Calculated properties

1. Ag1 Ga1 In1 La1 (F-43m): PBEsol volume 22 A^3/atom
2. Ag2 Ca1 Mg4 (P42/mnm): r2SCAN volume 23 A^3/atom
3. Ag2 Cu1 S8 Ti3 (R-3m): N12 volume 19 A^3/atom
4. Fe1 Si1 Ta1 (Pnma): PBEsol volume 13 A^3/atom